Q: What does HSE06 give for Ir2Co (space group #12)?
A: The net moment is 0.94 μB/atom.

Q: What does HSE06 give for the (010) facet of Sr2PdO4 (space group #55) (slab thickness = 14.6 Å)?
A: The electron affinity is 2.52 eV.

Task: estimate the vdW-DF2 result for a neutral O interstitial in Pb4SeTe3 (space group Pmmm) (32-atom cell, from the pure elements) (remark: doubtful: it includes the strain energy of another functional's geometry).
Answer: defect formation energy -0.58 eV

Q: What does PET-MAD-S 1.6 (machine-learned potential) give for Ca3CdZn2N2As2 (space group #6)?
A: The highest zone-centre vibration of the computed cell is 608.9 cm⁻¹.

Q: What does vdW-DF-C09 give for BaZn2Al (space group R-3m)?
A: The density of states within about 0.4 eV of the Fermi level is 0.629 states/eV per atom.

Task: estimate the r2SCAN result for a sheet of NbSn2S6 (space group R-3) (2 layers) (remark: doubtful: the cells may differ in a second way, such as a distortion that only some of them made, so their differences needn't come from the stated change).
Answer: work function 6.00 eV

Task: estimate the mBEEF result for the (10-11) facet of BaCa2Mg2Sn2 (space group #166) (slab thickness = 13.0 Å).
Answer: density of states within about 0.2 eV of the Fermi level 0.480 states/eV per atom

In the lab, SrHfO3 (cubic perovskite, Pm-3m) shows a band gap of 6.1 eV.
Q: What does HSE06 give for tetragonal SrHfO3 (space group #140)?
A: The computed widest gap near the Fermi level is 5.639 eV and the computed gap between filled and empty levels is 5.639 eV.

Q: What does PBEsol give for Li2ZnSiS4 (space group #5)?
A: The median energy of the optical transitions is 6.620 eV.

Q: What does SevenNet-l3i5 (machine-learned potential) give for Ni substituting for Fe in Y2FeIr4P3 (space group P-4m2) (1 in 4)?
A: The substitution energy is -0.29 eV.

Q: What does PBEsol give for lanthanum at the niobium position in A15 Nb3Au (La doping level: 4.17%)?
A: The density of states within about 0.4 eV of the Fermi level is 1.081 states/eV per atom.

Task: estimate the r2SCAN result for a substitutional scandium atom in body-centered cubic Au (1 out of 32).
Answer: density of states within about 0.4 eV of the Fermi level 0.260 states/eV per atom

Task: estimate the PBEsol result for CeY3Ag8In4 (space group Pm-3m).
Answer: energy of formation -0.38 eV/atom

Q: What does SevenNet-0 (machine-learned potential) give for the (001) facet of Mg2Y (space group #141) (slab thickness = 20.6 Å)?
A: The surface energy is 0.65 J/m2.

Q: What does r2SCAN give for lead at the silver position in chalcopyrite AgAlSe2 (space group #122) (1 out of 10)?
A: The lattice constant a is 6.105 Å, the lattice constant c is 10.79 Å, the mean distance from the doped site to its 4 nearest neighbours is 2.956 Å and the change in volume per atom is 2.106 %.

Q: What does r2SCAN give for CuGaTe2 (space group #156)?
A: The volume is 27.6 Å³/atom.

Task: estimate the r2SCAN result for Sn2GeSi3C2 (space group #25).
Answer: density of states within about 0.4 eV of the Fermi level 0.236 states/eV per atom and energy of mixing from Ge3Si3C2 and Sn3Si3C2 in the Pmm2 structure 76.97 meV/atom

Q: What does rVV10 give for a sheet of MnS2 (space group #164) (layer count 1)?
A: The density of states within about 0.2 eV of the Fermi level is 0.288 states/eV per atom, the spin polarisation near the Fermi level is -32.68 %, the largest spin moment on one atom is 2.844 μB, the magnetocrystalline anisotropy (positive for an easy axis) is -0.016 meV/atom, the magnetocrystalline anisotropy per area of the film (positive for an easy axis) is -0.080 mJ/m² and the orbital moment of the most magnetic element is 0.001 μB.

Q: What does DD-r²SCANH give for a neutral indium-on-gallium antisite in InGaF6 (space group #163) (supercell of 48 atoms)?
A: The computed widest gap near the Fermi level is 10.31 eV and the computed gap between filled and empty levels is 10.31 eV.

Task: estimate the LDA result for a sheet of W4MoS6Te4 (space group #8) (thickness of 2 layers).
Answer: mean electron mass 0.63 m_e

Q: What does LDA give for zirconium at the niobium position (site 2 of 2) in Ta2Nb3CN4 (space group #187) (1 out of 12) (remark: doubtful: it includes the strain energy of another functional's geometry)?
A: The substitution energy is -0.26 eV.

Task: estimate the PBEsol result for the (100) facet of HfPtPd2 (space group #139) (slab thickness = 4.0 Å).
Answer: work function 4.52 eV

Task: estimate the PBEsol result for the (010) surface of Ag2CrGaF8 (space group Cmmm) (3.8 Å film).
Answer: electron affinity 4.64 eV

Q: What does HSEsol give for a (110) film of ScCuSe2 (around 11 Å in thickness, indices relative to the ordered structure's axes, outermost Se exchanged for S)?
A: The ionization energy is 5.73 eV.